Computed values

## clean Si(100)-p(2×2) with buckled dimers, surface Si atom (bonded to 3 Si, and to N of the adsorbate; 0.3 Å below the adsorbate-free surface's top heavy atom) beside reacted SiH(NMe2)3 (split into C4H13N2Si (on Si) and C2H6N (on Si)), θ = 0.85 nm⁻²
PBEsol ΔSCF on r²SCAN+rVV10 geometries results
remark: its lab check passed, but had no case like this; other products may be lower
core-level Si 2p3/2 binding energy (from the vacuum level of the adsorbate-free surface, calibrated to one measured line): 104.81 eV
core-level Si 2p3/2 binding-energy shift (relative to the substrate's own line): 0.47 eV

## bare, unpassivated (10$\bar{1}$0) AlN, Si atom (in C3H9Si; bonded to 3 C, and to N of the surface) of reacted SiMe4 (split into C3H9Si (on Al and N) and CH3 (on Al)), θ = 1.08 nm⁻²
PBEsol ΔSCF on r²SCAN+rVV10 geometries results
remark: its lab check passed, but had no case like this; other products may be lower
core-level Si 2p3/2 binding energy (from the vacuum level of the adsorbate-free surface, calibrated to one measured line): 105.82 eV

## bare NiSi(010), in the setting Pnma, whose b is the shortest axis, surface Si atom (bonded to 4 Ni and Si, and to C of the adsorbate; level with the adsorbate-free surface's top heavy atom) beside intact adsorbed acetylacetone (enol), coverage 0.89 per nm²
r²SCAN ΔSCF on r²SCAN+rVV10 geometries results
remark: its lab check passed, but had no case like this; the thin slab distorts; the surface is metastable, as it has a lower form
core-level Si 2p3/2 binding energy (from the Fermi level, calibrated to one measured line): 99.38 eV
core-level Si 2p3/2 binding-energy shift (relative to the substrate's own line): -0.18 eV
initial-state part of the Si 2p3/2 shift (relative to the substrate's own line): -0.16 eV
final-state (screening) part of the Si 2p3/2 shift (relative to the substrate's own line): -0.02 eV

## adsorbate-free Mo (110) facet, Si atom (bonded to O and 3 C) of intact adsorbed SiMe3(OMe), θ = 0.89 nm⁻²
RPBE ΔSCF on r²SCAN+rVV10 geometries results
remark: its lab check passed, but had no case like this; the hole is probably overscreened in this small cell
core-level Si 2p3/2 binding energy (from the Fermi level, calibrated to one measured line): 101.70 eV

## adsorbate-free β-Si$_3$N$_4$(10$\bar{1}$0), surface Si atom (bonded to 3 N, and to Cl of the adsorbate; 0.4 Å above the adsorbate-free surface's top heavy atom) beside reacted AlMe2Cl (split into CH3Al (on N), CH3 (on Si) and Cl (on Si)), θ = 0.76 nm⁻²
HSE06 ΔSCF on r²SCAN+rVV10 geometries results
remark: its lab check passed, but had no case like this; other products may be lower
core-level Si 2p3/2 binding energy (from the vacuum level of the adsorbate-free surface, calibrated to one measured line): 108.43 eV
core-level Si 2p3/2 binding-energy shift (relative to the substrate's own line): 0.99 eV

## dried non-crystalline SiO$_2$ with strained, surface-exposed Si and free OH at an areal density of 1.4 nm⁻², surface Si atom (bonded to 4 O, and to F of the adsorbate; 1.5 Å below the adsorbate-free surface's top heavy atom) beside intact adsorbed HfF4, θ = 0.69 nm⁻²
PBEsol ΔSCF on r²SCAN+rVV10 geometries results
remark: its lab check passed, but had no case like this; one small patch, and a learned potential made the glass; the surface is metastable, as it has a lower form; partly dissociated, with a bond stretched by over 18%; at best metastable, as a reacted form is lower
core-level Si 2p3/2 binding energy (from the vacuum level of the adsorbate-free surface, calibrated to one measured line): 109.69 eV
core-level Si 2p3/2 binding-energy shift (relative to the substrate's own line): 1.12 eV

## bare W(110), Si atom (bonded to N and 3 C) of intact adsorbed SiMe3(NMe2), coverage 0.88 per nm²
r²SCAN ΔSCF on r²SCAN+rVV10 geometries results
remark: its lab check passed, but had no case like this
core-level Si 2p3/2 binding energy (from the Fermi level, calibrated to one measured line): 101.31 eV

## bare CoSi$_2$(111) slab whose topmost trilayer is Si–Co–Si, surface Si atom (bonded to 3 Co and Si, and to N of the adsorbate; 0.1 Å above the adsorbate-free surface's top heavy atom; one of 2 alike) beside intact adsorbed ZrCp(NMe2)3, θ = 0.91 nm⁻²
r²SCAN ΔSCF on r²SCAN+rVV10 geometries results
remark: its lab check passed, but had no case like this
core-level Si 2p3/2 binding energy (from the Fermi level, calibrated to one measured line): 99.37 eV
core-level Si 2p3/2 binding-energy shift (relative to the substrate's own line): -0.02 eV
initial-state part of the Si 2p3/2 shift (relative to the substrate's own line): -0.05 eV
final-state (screening) part of the Si 2p3/2 shift (relative to the substrate's own line): 0.03 eV

## bare, unpassivated amorphous InGaZnO$_4$, Si atom (bonded to 2 H and N, and to O of the surface) of intact adsorbed SiH3(NiPr2), θ = 0.86 nm⁻²
PBEsol ΔSCF on r²SCAN+rVV10 geometries results
remark: its lab check passed, but had no case like this; one small patch, and a learned potential made the glass; partly dissociated, with a bond stretched by over 18%; at best metastable, as a reacted form is lower; a bond of the surface opens
core-level Si 2p3/2 binding energy (from the vacuum level of the adsorbate-free surface, calibrated to one measured line): 107.11 eV

## bare RuAl(110), Si atom (bonded to 4 Br) of intact adsorbed SiBr4, coverage 1.00 per nm²
r²SCAN ΔSCF on r²SCAN+rVV10 geometries results
remark: its lab check passed, but had no case like this; at best metastable, as a reacted form is lower
core-level Si 2p3/2 binding energy (from the Fermi level, calibrated to one measured line): 102.40 eV

## bare C54-TiSi2(001), surface Si atom (bonded to 3 Si and 4 Ti, and to C of the adsorbate; 0.1 Å above the adsorbate-free surface's top heavy atom) beside intact adsorbed pyrrole, coverage 0.64 per nm²
RPBE ΔSCF on r²SCAN+rVV10 geometries results
remark: its lab check passed, but had no case like this; the thin slab distorts; the surface is metastable, as it has a lower form
core-level Si 2p3/2 binding energy (from the Fermi level, calibrated to one measured line): 99.37 eV
core-level Si 2p3/2 binding-energy shift (relative to the substrate's own line): 0.30 eV

## adsorbate-free Cu (111) facet, Si atom (in H2ISi; bonded to 2 H and I, and to 3 Cu of the surface) of reacted SiH2I2 (split into H2ISi (on Cu) and I (on Cu)), θ = 1.14 nm⁻²
RPBE ΔSCF on r²SCAN+rVV10 geometries results
remark: its lab check passed, but had no case like this; other products may be lower
core-level Si 2p3/2 binding energy (from the Fermi level, calibrated to one measured line): 99.93 eV

## hydrogen-passivated Si$_{0.5}$Ge$_{0.5}$(100)-2×1 surface (one H on each dimer atom), surface Si atom (bonded to 3 Ge, and to Hf of the adsorbate; level with the adsorbate-free surface's top heavy atom) beside the adsorbed product of the step Si-H* + HfCl4 → Si-HfCl3* + HCl, θ = 0.82 nm⁻²
PBEsol ΔSCF on r²SCAN+rVV10 geometries results
remark: its lab check passed, but had no case like this; one random arrangement of the alloy; the product may have lower forms
core-level Si 2p3/2 binding energy (from the vacuum level of the adsorbate-free surface, calibrated to one measured line): 103.82 eV
core-level Si 2p3/2 binding-energy shift (relative to the substrate's own line): -0.27 eV

## clean Ge(100)-p(2×2) with buckled dimers, Si atom (in H8NSi3; bonded to 3 H and N; Si-N 1.75 Å) of reacted trisilylamine (split into H8NSi3 (on Ge) and H (on Ge)), θ = 0.78 nm⁻²
HSE06 ΔSCF on r²SCAN+rVV10 geometries results
remark: its lab check passed, but had no case like this; other products may be lower
core-level Si 2p3/2 binding energy (from the vacuum level of the adsorbate-free surface, calibrated to one measured line): 106.12 eV

## bare α-Al2O3(0001), Si atom (in C2H7Si; bonded to H and 2 C, and to O of the surface) of reacted SiHMe3 (split into C2H7Si (on Al and O) and CH3 (on Al)), coverage 0.73 per nm²
PBEsol ΔSCF on r²SCAN+rVV10 geometries results
remark: its lab check passed, but had no case like this; other products may be lower
core-level Si 2p3/2 binding energy (from the vacuum level of the adsorbate-free surface, calibrated to one measured line): 106.75 eV

## clean m-HfO$_2$($\bar{1}$11), Si atom (in Cl3Si; bonded to 3 Cl, and to O of the surface) of reacted SiCl4 (split into Cl3Si (on Hf and O) and Cl (on Hf)), θ = 0.76 nm⁻²
r²SCAN ΔSCF on r²SCAN+rVV10 geometries results
remark: its lab check passed, but had no case like this; other products may be lower
core-level Si 2p3/2 binding energy (from the vacuum level of the adsorbate-free surface, calibrated to one measured line): 109.03 eV

## Ru(0001), with a quarter layer of O in hcp hollows (2×2), Si atom (in Cl4Si2; bonded to 2 Cl and Si, and to 2 Ru of the surface) of reacted Si2Cl6 (split into Cl4Si2 (on O and Ru) and 2 × Cl (on Ru)), coverage 0.99 per nm²
PBEsol ΔSCF on r²SCAN+rVV10 geometries results
remark: its lab check passed, but had no case like this; other products may be lower
core-level Si 2p3/2 binding energy (from the Fermi level, calibrated to one measured line): 100.65 eV

## 4H-SiC(0001) with a monolayer of OH (one on each top Si site), surface Si atom (bonded to 3 C, and to O of the adsorbate; 1.7 Å below the adsorbate-free surface's top heavy atom) beside reacted atomic O (turned into HO2 (with OH from the slab, on Si)), θ = 1.02 nm⁻²
HSE06 ΔSCF on r²SCAN+rVV10 geometries results
remark: an idealized termination; other products may be lower
core-level Si 2p3/2 binding energy (from the vacuum level of the adsorbate-free surface, calibrated to one measured line): 105.87 eV
core-level Si 2p3/2 binding-energy shift (relative to the substrate's own line): 0.40 eV

## adsorbate-free Rh (111) facet, Si atom (bonded to 4 O) of intact adsorbed Si(OEt)4, θ = 1.01 nm⁻²
PBEsol ΔSCF on r²SCAN+rVV10 geometries results
remark: its lab check passed, but had no case like this; the hole is probably overscreened in this small cell
core-level Si 2p3/2 binding energy (from the Fermi level, calibrated to one measured line): 102.91 eV

## bare, unpassivated (110) GaAs, Si atom (in ClH2Si; bonded to 2 H and Cl, and to As of the surface) of reacted SiH2Cl2 (split into ClH2Si (on As) and Cl (on Ga)), θ = 0.74 nm⁻²
HSE06 ΔSCF on r²SCAN+rVV10 geometries results
remark: its lab check passed, but had no case like this; other products may be lower
core-level Si 2p3/2 binding energy (from the vacuum level of the adsorbate-free surface, calibrated to one measured line): 106.45 eV

## adsorbate-free Al (111) facet, Si atom (in Cl3Si; bonded to 3 Cl, and to Al of the surface) of reacted SiCl4 (split into Cl3Si (on Al) and Cl (on Al)), θ = 0.91 nm⁻²
r²SCAN ΔSCF on r²SCAN+rVV10 geometries results
remark: its lab check passed, but had no case like this; other products may be lower
core-level Si 2p3/2 binding energy (from the Fermi level, calibrated to one measured line): 101.69 eV